Calculated properties

Within DFT-PBEsol, Mo_2 cluster supported on a MoTe₂ monolayer (lowest form found, unreacted with the surface) (remark: the same calculation in r2SCAN+rVV10 missed its lab check; the cluster lies on the sheet's other side; rests on an intact structure that is metastable against reacting with the surface) is found to have a mean adsorption energy per atom relative to free atoms (positive = exothermic) of 3.07 eV.